Calculations on YRhTiO5 (P4/nmm, no. 129) with r2SCAN meta-GGA yield a net magnetic moment μ of 0.00 μ_B/atom.
With r2SCAN meta-GGA, we obtain for CaAgCuCl4 (Cm, no. 8) a net magnetic moment μ of 0.00 μ_B/atom.
With r2SCAN meta-GGA, we obtain for RbHg2O2 (P-1, no. 2) a net magnetic moment μ of 0.00 μ_B/atom.
With r²SCAN+rVV10, we obtain for Au2RuSe3 (P63/mmc, no. 194) a net magnetic moment μ of 0.00 μ_B/atom.
With r²SCAN+U+rVV10, we obtain for FeTaO4 (P-1) a net magnetic moment μ of 0.00 μ_B/atom.
With r2SCAN meta-GGA, we obtain for V3Mn4Ga (R-3m, no. 166) a net magnetic moment μ of 0.61 μ_B/atom.
Calculations on ZnGa2Se4 (P-42c) with HSE06 hybrid DFT yield a net magnetic moment μ of 0.00 μ_B/atom.
Calculations on VO2F (P31, no. 144) with r2SCAN meta-GGA yield a net magnetic moment μ of 0.00 μ_B/atom.
With DFT (PBEsol), we obtain for Zr4V3CrAs4 (Pm, no. 6) (remark: the magnetic order is undecided) a net magnetic moment μ of 0.05 μ_B/atom.
With r2SCAN meta-GGA, we obtain for calcite-type ScBO3 a net magnetic moment μ of 0.00 μ_B/atom.
Calculations on SO (P21, no. 4) with r²SCAN+rVV10 yield a net magnetic moment μ of 0.00 μ_B/atom.
Calculations on ZnFe2Mo2O10 (P3m1, no. 156) with r²SCAN+U yield a net magnetic moment μ of 0.00 μ_B/atom.
Calculations on ZrS3 (P21/m, no. 11) with r²SCAN+rVV10 yield a net magnetic moment μ of 0.00 μ_B/atom.
With r2SCAN meta-GGA, we obtain for Cu2TcF6 (P-31m, no. 162) a net magnetic moment μ of 0.00 μ_B/atom.
With r2SCAN meta-GGA, we obtain for Sc2TiSi (P42/n) a net magnetic moment μ of 0.00 μ_B/atom.
Calculations on WMoN4 (Imm2, no. 44) with r2SCAN meta-GGA yield a net magnetic moment μ of 0.00 μ_B/atom.
Calculations on Zn7Fe2O10 (R3m, no. 160) with r²SCAN+U yield a net magnetic moment μ of 0.00 μ_B/atom.
With r2SCAN meta-GGA, we obtain for YHg2 (P6/mmm, no. 191) a net magnetic moment μ of 0.08 μ_B/atom.
Calculations on FeSe (I-4m2, no. 119) with r²SCAN+rVV10 yield a net magnetic moment μ of 0.00 μ_B/atom.
With r2SCAN meta-GGA, we obtain for CaSn3 (Pm-3m, no. 221) a net magnetic moment μ of 0.00 μ_B/atom.
With r2SCAN meta-GGA, we obtain for FeIr2Zn (Fm-3m, no. 225) a net magnetic moment μ of 1.06 μ_B/atom.
With r²SCAN+rVV10, we obtain for Pb2SbI (R-3m, no. 166) a net magnetic moment μ of 0.00 μ_B/atom.
Calculations on BaZnSnSe4 (Pnnm, no. 58) with r2SCAN meta-GGA yield a net magnetic moment μ of 0.00 μ_B/atom.
With r2SCAN meta-GGA, we obtain for Sc6Ge (Amm2, no. 38) (remark: the magnetic order is undecided) a net magnetic moment μ of 0.00 μ_B/atom.
With r2SCAN meta-GGA, we obtain for SrMoSiO6 (P-31c, no. 163) a net magnetic moment μ of 0.00 μ_B/atom.
With r²SCAN+rVV10, we obtain for CoAgAs (Pm) a net magnetic moment μ of 0.09 μ_B/atom.
Calculations on FeO (P2, no. 3) with r²SCAN+U yield a net magnetic moment μ of 0.00 μ_B/atom.
Calculations on NaNi2In3O7 (R-3m) with r²SCAN+U yield a net magnetic moment μ of 0.00 μ_B/atom.
With r2SCAN meta-GGA, we obtain for ThC (R-3m, no. 166) a net magnetic moment μ of 0.00 μ_B/atom.
With r²SCAN+rVV10, we obtain for Ti2CO2 (Cm, no. 8) a net magnetic moment μ of 0.00 μ_B/atom.
Calculations on Pt4Ge5 (P63/mmc) with r2SCAN meta-GGA yield a net magnetic moment μ of 0.00 μ_B/atom.
With r2SCAN meta-GGA, we obtain for Rh2Pd2CdZn3 (P4/mmm) a net magnetic moment μ of 0.00 μ_B/atom.